DFT results

Compound  Functional  Remark  Result
AuZn (110) (Pm-3m)/BeO (11-20) (P6_3mc) interface  r²SCAN+rVV10  this method failed a lab check: work of separation  work of separation 0.44 J/m²
NiS (11-20) (R3m)/CuS2 (100) (Pa-3) interface  r²SCAN+rVV10  -  work of separation 0.47 J/m²; shortest distance across 2.18 Å; contact potential 0.06 eV
Cr2AlC (0001) (P6_3/mmc)/TaN (10-10) (P-6m2) interface  r²SCAN+rVV10  -  work of separation 4.02 J/m²; shortest distance across 1.91 Å; contact potential -0.78 eV
Co(0001) on Li2CO3(001) (zabuyelite structure)  r²SCAN+rVV10  this method failed a lab check: a work of adhesion's change between two substrates  work of separation 0.49 J/m²; work of adhesion (at most twice the metal's surface energy) 0.49 J/m²; contact angle 144 degrees
Fm-3m SrF2(111) on Fm-3m YN(100)  r²SCAN+rVV10  -  work of separation 0.76 J/m²; shortest distance across 2.39 Å; interface dipole -0.49 eV
AgGaSe2 (110) (I-42d)/MgGeP2 (110) (I-42d) interface  r²SCAN+rVV10  -  work of separation 1.40 J/m²; shortest distance across 2.31 Å; interface dipole 0.23 eV
B6P (01-12) (R-3m)/ZnS (110) (F-43m) interface  r²SCAN+rVV10  -  work of separation 1.83 J/m²; shortest distance across 1.91 Å; interface dipole 0.45 eV
Ga2O3 (10-11) (R-3c)/ZnSiO3 (110) (C2/c) interface  r²SCAN+rVV10  -  work of separation 1.28 J/m²; shortest distance across 1.86 Å; interface dipole -0.11 eV